First-principles data

YMg6Ag6 (Immm) by r2SCAN → Ag–Ag nearest-neighbor distance 2.78 Å, nearest-neighbour bond length d(Mg–Ag) 2.80 Å, nearest-neighbour bond length d(Y–Mg) 3.24 Å
Sr5Se7 (P-1) by r2SCAN → r2SCAN band gap before spin-orbit correction 1.88 eV